Computed values

Task: estimate the HSE06 hybrid DFT result for AuMgSr2 [R3m, no. 160] (remark: without LO-TO splitting).
Answer: ω_max(Γ) 244 cm⁻¹

Task: estimate the HSEsol result for CuAuIn4 [P4/mmm].
Answer: near-Fermi-level density of states (DOS, window half-width ≈ 0.2 eV) 0.280 states/eV per atom

Q: What does r2SCAN meta-GGA give for B2NP [Pmc2_1, no. 26] (-2.4% (100) biaxial strain)?
A: The lattice parameter a is 2.905 angstrom, the unit-cell parameter b is 4.910 angstrom, the c is 4.669 angstrom, the density is 3.322 g/cm3, the average distance from each atom to its closest neighbor is 1.678 angstrom and the smallest first-neighbour distance of boron is 1.575 angstrom.

Q: What does r2SCAN meta-GGA give for VPt3 [Pm-3m] (+3% uniaxial strain along [001], other dimensions held) (remark: without LO-TO splitting)?
A: The ω_max(Γ) is 174 cm⁻¹.

Task: estimate the r2SCAN meta-GGA result for Pd5FeV2 [I4/mmm, no. 139] (remark: doubtful).
Answer: modulus of rigidity (Hill average) 72.60 GPa, Young's modulus (Voigt–Reuss–Hill average) 190.7 GPa, c11 218.7 GPa, c12 145.1 GPa, c13 137.6 GPa and c33 258.8 GPa

Q: What does PET-OMat-S (machine-learned potential) give for PtIrLa [P-6m2, no. 187] (remark: without LO-TO splitting)?
A: The ω_max(Γ) is 190 cm⁻¹.

Q: What does optB88-vdW give for HgMg2S2Se [R3m]?
A: The directionally averaged hole effective mass (harmonic mean) is 0.278 m₀.

Task: estimate the BEEF-vdW result for Al4PAs3 [P3m1] (remark: without LO-TO splitting).
Answer: ω_max(Γ) 425 cm⁻¹

Task: estimate the BEEF-vdW result for PdY [Cmcm, no. 63].
Answer: cell volume per atom 23 Å³/atom

Q: What does DFT (PBEsol) give for Lu6N3S2O [C2/m]?
A: The near-Fermi-level density of states (DOS, window half-width ≈ 0.4 eV) is 0.246 states/eV per atom, the modulus of rigidity (Hill average) is 101.0 GPa, the Young's modulus (Voigt–Reuss–Hill average) is 247.2 GPa, the Voigt-Reuss-Hill Poisson ratio ν_VRH is 0.223, the aggregate compressional wave velocity V_P is 5.084 km s⁻¹ and the S-wave velocity of the polycrystalline material is 3.034 km s⁻¹.

Q: What does HSE06 hybrid DFT give for ZrCo2Ge2 [I4/mmm, no. 139] (-0.8% (110) biaxial strain)?
A: The cell volume per atom is 14 Å³/atom.

Q: What does DFT-LDA give for HfZrCB [P4/mmm]?
A: The lowest Γ-point phonon frequency excluding acoustic modes (imaginary reported as negative) is 173.1 cm⁻¹.